Simulation summary

r²SCAN run on NiSc3C4 (Immm, No. 71) finished: bulk modulus B = 185 GPa
r²SCAN+U run on FeInB2O6 (R-3, No. 148) finished: bulk modulus B = 185 GPa